Simulation summary

Q: What does DFT (PBEsol) give for Al<sub>3</sub>CuNi<sub>2</sub> (Pm)?
A: The a-axis length is 4.414 Å, the b is 2.788 Å, the c is 6.152 Å, the ρ is 5.749 g cm⁻³, the average nearest-neighbor distance ⟨d<sub>NN</sub>⟩ is 2.453 Å and the cell angle beta (conventional cell) is 92.51 °.